Computed values

InN(0001)-(2×2)-In_ad, clean surface, neutral Ca atom on In's site, A = 1.30 nm² per surface cell; r2SCAN+rVV10 (remark: includes a rearrangement of the surface; the polar slab has an unscreened field; the reference's carrier lies at the surface, so it depends on that one's depth); mean length of the Ca atom's bonds to the host (in an adatom's place): 2.84 Å; mean length of the Ca atom's bonds to the host (in the top atomic layer (a site that bears an adatom)): 2.65 Å; mean host–Ca bond length for substitutional Ca at a threefold site in the top atomic layer: 2.31 Å; ⟨d(Ca–host)⟩ for Ca in atomic layer 3: 2.31 Å